DFT results

## D0c Pt₃Al, (110)-oriented surface, half a plane of Pt termination above Pt
r²SCAN results
γ_surf: 2.15 J/m^2

## In₂Te₃ (diindium tritelluride) (space group Imm2), (130)-oriented surface, In termination above Te
r²SCAN+rVV10 results
γ_surf: 0.37 J/m^2

## CoAl6Si2 (space group P-62m), (10-10) surface, ending in Al over Si
r²SCAN results
γ_surf: 0.92 J/m^2

## YHf₂Sn (space group Cmcm), (001)-oriented surface, YHf₂Sn termination above YHf₂Sn
r²SCAN results
γ_surf: 1.69 J/m^2

## SrBON (space group P2₁/c), (011)-oriented surface, SrN termination above SrO
r²SCAN results
γ_surf: 1.04 J/m^2

## La2AgP2O (space group C2/m), (40-3) surface, ending in P over O
r²SCAN results
γ_surf: 0.74 J/m^2

## SrCu2Ga5 (space group Immm), (100) surface, ending in SrCu2Ga5 over SrCu2Ga5
r²SCAN results
γ_surf: 0.85 J/m^2

## Hf₂Ni₃Si₄ (space group Cmce), (010)-oriented surface, Ni termination above Si
r²SCAN results
γ_surf: 2.09 J/m^2

## Mg₃Fe₂O₇ (space group Cmc2₁), (110)-oriented surface, O termination above Mg and O
r²SCAN+U results
γ_surf: 1.35 J/m^2

## NbSiAs (space group P4/nmm), (101)-oriented surface, As termination above Si
r²SCAN results
γ_surf: 1.91 J/m^2

## AlVO₃ (space group P-1), (010)-oriented surface, O termination above Al
r²SCAN+U results
γ_surf: 1.93 J/m^2

## huanghoite-(Ce) (BaCe(CO₃)₂F), (10-14)-oriented surface, O termination above 2 O (out of CO₂), half a plane of C, C (out of CO₂), 2 O, F and O
r²SCAN+U results
γ_surf: 0.60 J/m^2

## SrIrIn6 (space group Pmma), (011) surface, ending in In over In and SrIn2
r²SCAN results
γ_surf: 0.77 J/m^2

## CaPdSn (space group Pnma), (101)-oriented surface, Ca termination above Pd, Ca and Sn
r²SCAN results
γ_surf: 0.76 J/m^2

## Cu₂AuPS₄ (space group I-42m), (001)-oriented surface, half a plane of Cu termination above 2 S
r²SCAN results
γ_surf: 0.29 J/m^2

## CdAl₄O₇ (space group C2/c), (111)-oriented surface, O termination above Cd, Al and O
r²SCAN results
γ_surf: 1.33 J/m^2